| crystal | symmetry | functional | result |
|---|---|---|---|
| CaMgAl$_3$ | I$\bar{4}$m2 | DFT (r2SCAN) | unscreened plasma energy of free electrons 4.37 eV; least unscreened plasma energy over polarisations 3.00 eV; lowest plasmon 12.78 eV; sunlight absorbed by an opaque piece 40 %; daylight through a 10 nm film 15 %; width of hyperbolic range 0.11 eV |
| Ca$_6$MgAl | I4/mmm | DFT (r2SCAN) | unscreened plasma energy of free electrons 3.65 eV; least unscreened plasma energy over polarisations 3.30 eV; lowest plasmon 4.79 eV; width of clear window above plasmon 0.00 eV; plasmonic quality −ε1/ε2 at 633 nm 1.6; sunlight absorbed by an opaque piece 31 % |
| HfZrO | P2$_1$/c | DFT (r2SCAN) | unscreened plasma energy of free electrons 2.98 eV; least unscreened plasma energy over polarisations 2.38 eV; lowest plasmon 14.87 eV; sunlight absorbed by an opaque piece 51 %; daylight through a 10 nm film 31 %; width of hyperbolic range 0.00 eV |
| Sr$_3$Y$_3$ScS$_8$ | R$\bar{3}$m | DFT (r2SCAN) | unscreened plasma energy of free electrons 3.13 eV; least unscreened plasma energy over polarisations 2.93 eV; lowest plasmon 1.47 eV; width of clear window above plasmon 2.10 eV; sunlight absorbed by an opaque piece 69 %; daylight through a 10 nm film 91 % |
| EuVF$_6$ | R$\bar{3}$ | r²SCAN+U | unscreened plasma energy of free electrons 0.46 eV; lowest plasmon 0.71 eV; width of clear window above plasmon 5.80 eV; sunlight absorbed by an opaque piece 95 %; daylight through a 10 nm film 99 %; mean interband ε2 from 800 to 2500 nm 0.41 |
| Sr$_3$Cu$_2$In$_4$ | C2/m | DFT (r2SCAN) | unscreened plasma energy of free electrons 3.27 eV; least unscreened plasma energy over polarisations 2.33 eV; lowest plasmon 10.86 eV; plasmonic quality −ε1/ε2 at 633 nm 0.63; sunlight absorbed by an opaque piece 41 %; daylight through a 10 nm film 34 % |
| CaY$_5$Sb$_6$ | C2/m | r²SCAN+rVV10 | unscreened plasma energy of free electrons 2.74 eV; lowest plasmon 14.78 eV; sunlight absorbed by an opaque piece 62 %; daylight through a 10 nm film 46 %; width of hyperbolic range 0.00 eV; mean interband ε2 from 800 to 2500 nm 13 |
| UNi$_2$Al$_3$ | P6/mmm | DFT (r2SCAN) | unscreened plasma energy of free electrons 3.00 eV; least unscreened plasma energy over polarisations 2.07 eV; lowest plasmon 16.36 eV; sunlight absorbed by an opaque piece 43 %; daylight through a 10 nm film 27 %; width of hyperbolic range 0.00 eV |
| AgAu$_2$Cd$_4$ | R$\bar{3}$m | DFT (r2SCAN) | unscreened plasma energy of free electrons 7.17 eV; least unscreened plasma energy over polarisations 6.35 eV; lowest plasmon 6.97 eV; plasmonic quality −ε1/ε2 at 633 nm 3.1; sunlight absorbed by an opaque piece 19 %; daylight through a 10 nm film 45 % |
| Y$_2$Cu$_7$Al | P$\bar{4}$m2 | DFT (r2SCAN) | unscreened plasma energy of free electrons 5.34 eV; least unscreened plasma energy over polarisations 4.07 eV; lowest plasmon 12.82 eV; plasmonic quality −ε1/ε2 at 633 nm 1.3; sunlight absorbed by an opaque piece 27 %; daylight through a 10 nm film 41 % |
| Zn$_3$Al | Pmmm | DFT (r2SCAN) | unscreened plasma energy of free electrons 11.20 eV; least unscreened plasma energy over polarisations 10.84 eV; lowest plasmon 13.28 eV; plasmonic quality −ε1/ε2 at 633 nm 3.0; sunlight absorbed by an opaque piece 10 %; daylight through a 10 nm film 18 % |
| Sc$_2$CuSi$_3$ | Fmmm | DFT (r2SCAN) | unscreened plasma energy of free electrons 3.18 eV; least unscreened plasma energy over polarisations 2.91 eV; lowest plasmon 16.37 eV; sunlight absorbed by an opaque piece 47 %; daylight through a 10 nm film 21 %; width of hyperbolic range 0.00 eV |
| BaPdAuIn | R3m | DFT (r2SCAN) | unscreened plasma energy of free electrons 5.07 eV; least unscreened plasma energy over polarisations 2.52 eV; lowest plasmon 7.97 eV; plasmonic quality −ε1/ε2 at 633 nm 0.90; sunlight absorbed by an opaque piece 38 %; daylight through a 10 nm film 53 % |
| fluorite-type HoH$_2$ | - | DFT (r2SCAN) | unscreened plasma energy of free electrons 4.93 eV; lowest plasmon 1.75 eV; interband onset 2.21 eV; width of clear window above plasmon 0.46 eV; sunlight absorbed by an opaque piece 47 %; daylight through a 10 nm film 79 % |
| Hf$_2$WIn | P4/mmm | DFT (r2SCAN) | unscreened plasma energy of free electrons 4.06 eV; least unscreened plasma energy over polarisations 3.68 eV; lowest plasmon 16.98 eV; sunlight absorbed by an opaque piece 50 %; daylight through a 10 nm film 21 %; width of hyperbolic range 0.00 eV |
| Y$_5$Rh$_2$Sb | I4/mcm | DFT (r2SCAN) | unscreened plasma energy of free electrons 2.28 eV; lowest plasmon 13.08 eV; sunlight absorbed by an opaque piece 47 %; daylight through a 10 nm film 31 %; width of hyperbolic range 0.00 eV; mean interband ε2 from 800 to 2500 nm 34 |